formula  space group  system  theory  remark  result  measured
LaLuS2  R-3m  -  r2SCAN+rVV10  -  resistivity times mean free path, ρλ (in the basal plane) 14.27 10⁻¹⁶ Ω m²; resistivity times mean free path, ρλ (along c) 16.40 10⁻¹⁶ Ω m²  -
Y2O  Fddd, #70  -  MACE-MPA-0 (machine-learned potential)  -  highest zone-centre vibration of the computed cell 294.5 cm⁻¹  -
MgAg2TiSe4  I-4, #82  applied [110]–[001] shear of +1.5%  PBEsol  without LO-TO splitting  top optical phonon 319 cm-1  -
MnCo2In  Fm-3m, #225  -  PET-OMat-S (machine-learned potential)  -  energy of formation 0.0 eV/atom  -
MgCd2ZnSe4  R3m, #160  cell parameters taken from MgCd2ZnS4  r2SCAN  -  calculated smallest direct gap 1.742 eV  -
Cs2NaAlBr5F  I4mm  -  HSE06  -  calculated band gap 4.0 eV  -
AsPS3  Pc, #7  -  optB88-vdW  -  calculated band gap 2.0 eV  -
HgP2  I4_122, #98  -  PBEsol  -  Young's modulus (Hill average) 30.46 GPa; Poisson's ratio (Hill average) 0.404  -
L12 TiNi3  Pm-3m  -  vdW-DF2  -  density of states within about 0.4 eV of the Fermi level 1.197 states/eV per atom  -
zinc-blende ZnS  F-43m  +3% uniaxial strain along [110]  Stillinger-Weber (force field)  -  energy relative to the unstrained cell 3.452 meV/atom; uniaxial stress, positive in tension 1.992 GPa  -
CdZn4Se5  I-4m2  -  HSE06  -  energy of formation -0.8 eV/atom  -
In4AlAs3Sb2  R3m, #160  -  AM05  doubtful: it includes the strain energy of another functional's geometry  energy of formation -0.1 eV/atom  -
In2O3  C2/m  +1.5% uniaxial strain along [100]  r2SCAN  -  calculated band gap 1.1 eV  unstrained In2O3 (Ia-3): band gap = 2.7 eV (300 K, indirect)
RuCoAl  Cmcm, #63  (001) biaxial strain, ε∥ = +1.6%, ε⊥ = 0  r2SCAN  -  mean distance to the nearest neighbour 2.486 Å; shortest distance from Co to its first shell of neighbours 2.487 Å; longest distance from Co to its first shell of neighbours 3.013 Å  -
CsKSb2SSe3  P1, #1  (001) biaxial strain, ε∥ = -2.25%, ε⊥ = 0  CAM-B3LYP  -  calculated band gap 4.8 eV  -
PtNiGeSi  Pmm2, #25  at 2.5 GPa  PBEsol  -  density of states within about 0.2 eV of the Fermi level 0.243 states/eV per atom; mean Fermi velocity 6.287 10⁵ m/s  -